Calculated properties

crystal	symmetry	theory	remark	magnetization M [μB/atom]
PbBiTcO7	P-3	r2SCAN+rVV10	-	0.00
LaAuPb	F-43m	DFT-r2SCAN	-	0.00
ThCr2Si2-type KNi2Se2	I4/mmm	DFT-PBE	-	0.00
BaLaIr4	F-43m	DFT-PBE	-	0.00
TiBrCl	P-3m1	HSE06+D3	-	0.00
zinc blende aluminium antimonide	-	r2SCAN+D4	-	0.00
Th10Sn7	P-31m	DFT-PBE	-	0.00
lead fluoride iodide (PbIF)	P4/nmm	HSE06+D3	-	0.00
CsRhGe	P4/nmm	DFT-PBE	-	0.00
Tl2Cu9Se6	P4/mmm	r2SCAN+rVV10	-	0.00
Cd4OF6	P42/nmc	DFT-r2SCAN	-	0.00
SmOs2B2	Fddd	DFT-r2SCAN	4f moments left out	0.00
RaCuN	Cmcm	r2SCAN+rVV10	-	0.00
ThAuSn	P63mc	r2SCAN+rVV10	-	0.00
ZrSnO4	P2/c	r2SCAN+rVV10	-	0.00
tetragonal Mo2B	I4/mcm	DFT-r2SCAN	-	0.00
ScNi3Ru3P4	Amm2	DFT-PBEsol	-	0.00
CrB-type strontium monosilicide	-	DFT-r2SCAN	-	0.00
KLa5H5S4	R3m	DFT-r2SCAN	-	0.00
Al4B6O15	R3	DFT-r2SCAN	-	0.00
Ca2Ir	P42/mnm	DFT-PBE	-	0.00
RbAlSi	P4/nmm	DFT-PBE	-	0.00
SrSn3S4	R3	r2SCAN+rVV10	-	0.00
Zr2GeAs3	Pmc21	DFT-r2SCAN	-	0.00